Calculated properties

Crystal & Space group & Method & Result \\
\hline
cubic Ti13Pt19N6(100) surface & Pm-3m & PBEsol & E_surf 1.98 J/m^2 \\
trigonal Ga2AlS4(0001) surface & P-3m1 & r²SCAN+rVV10 & E_vac − E_CBM (semilocal DFT) 5.65 eV \\
ThO & Fm-3m & r²SCAN & magnetic moment 0.00 μB/atom \\
V2Al5Ge & P4/mmm & r²SCAN & decomposition energy ΔEd (compound minus competing phases) 49 meV/atom; electronic density of states at the Fermi level N(EF) 0.07 per eV per atom \\